First-principles data

[DFT-r2SCAN] TiNi5Ga2 (space group #139): titanium electric field gradient (V_zz) = 0.15 ×10²¹ V/m², EFG asymmetry parameter η at the Ti site = 0.00, unsigned quadrupole coupling constant (QCC) of Ti = 0.889 MHz, highest Ti NQR frequency = 0.190 MHz, gallium electric field gradient (V_zz) = -3.99 ×10²¹ V/m², EFG asymmetry parameter η at the Ga site = 0.00
[DFT-r2SCAN] YPd5Ga7 (space group Imm2): yttrium electric field gradient (V_zz) = -3.41 ×10²¹ V/m², EFG asymmetry parameter η at the Y site = 0.89